Ti(NMe2)4 adsorbed on Si(100)-(2×1), with one NH2 and one H on each dimer, and every NH2 on the same side of the row, coverage 0.85 per nm², intact / ωB97M-V//r2SCAN+rVV10 (remark: not checked against measurements) / adsorption energy (negative if bound) -0.75 eV
InMe3 adsorbed on amorphous SiO2 with 4.1 OH per nm², coverage 0.69 per nm², intact / RPBE-D3//r2SCAN+rVV10 (remark: the same calculation in r2SCAN+rVV10 missed its lab check; one small patch, and a learned potential made the glass; the surface is metastable, as it has a lower form) / adsorption energy (negative if bound) -0.58 eV